| Compound | Space group | Method | Remark | Computed bandgap [eV] |
|---|---|---|---|---|
| S3 Sr1 Te1 | Pnma | HSE06 | - | 2.5 |
| rippite (KNbSi2O7) | - | HSE06 | - | 5.3 |
| InTe2 | C2/m | HSE06 | - | 0.1 |
| Na3 Te6 Ti2 V1 | C2/m | HSE06 | - | 0.4 |
| SrYBO4 | P21/m | HSE06 | - | 6.1 |
| Ca2 Mg1 O6 Pt1 | C2/m | HSE06 | - | 0.2 |
| In1 Mn2 Na3 Se6 | C2/m | HSE06 | - | 0.0 |
| SrMnGe | P4/nmm | r2SCAN+rVV10 | - | 0.1 |
| Mg3 Sc4 Zr1 | P4/mmm | r²SCAN | - | 0.0 |
| Be3 Fr2 S4 | Ibam | r²SCAN | - | 3.4 |
| Cl1 N1 Ra2 | R-3m | HSE06 | - | 1.7 |
| Ca2 F8 U1 | I4/mmm | r2SCAN+U | - | 1.9 |
| Ag2 Ce1 F8 Zn1 | P-1 | HSE06 | - | 1.9 |
| Au1 Mo1 Zr6 | I4/mmm | r²SCAN | - | 0.0 |
| O26 S4 Te4 Tm4 | P-1 | HSE06 | 4f levels left out | 5.2 |
| Al4 Ba1 S7 | Pmn2_1 | HSE06 | - | 4.2 |